Within DFT (r2SCAN), Nb<sub>4</sub>MoRh<sub>5</sub> intermetallic (Pmmm, #47) is found to have an elastic stiffness C44 of 118 GPa, an elastic stiffness C55 of 31.1 GPa and an elastic stiffness C66 of 118 GPa. yttrium gold aluminum silicide (Y<sub>2</sub>Au<sub>3</sub>Al<sub>4</sub>Si<sub>2</sub>) (Cmmm, #65) was studied in DFT (r2SCAN), where its Fermi-level DOS projected onto Y 4d orbitals (per eV per Y atom) equals 0.57, its Fermi-level DOS projected onto Au 5d orbitals (per eV per Au atom) equals 0.055, its Fermi-level DOS projected onto Al 3p orbitals (per eV per Al atom) equals 0.27 and its Fermi-level DOS projected onto Si 3p orbitals (per eV per Si atom) equals 0.15.